Simulation summary

Ir2TlPb2 (space group No. 164) / DFT (PBEsol) / density of states at the Fermi level: 0.336 states/eV per atom